Simulation summary

## OBO on the (111) surface of rhodium
RPBE//rev-vdW-DF2 results
remark: the same calculation in rev-vdW-DF2 missed its lab check
formation energy taking H2O(g), BH3(g) and H2(g) as reference states: -1.56 eV

## aqueous cleavage of the Hf-O bond of Hf(OH)3-OAl(OH)2(H2O) (a cluster model of doped or mixed HfO2) by F⁻, microsolvated by 3 extra waters, 1 mol/L etchant, metal binds the entering ligand first
r2SCAN-D4/SMD//B3LYP-D4 results
remark: this method missed its lab check; the change with temperature is unreliable; the metal has fewer neighbors than in many solids, so may react far more easily than its film; the metal may hold too few waters; ωB97M-V's barriers on metals are below measured ones; forms with a further bridge, which can be much lower, were left out
lg(k/s⁻¹) per bond from Eyring theory at 80 °C and c(etchant) = 1 mol/L: 5.4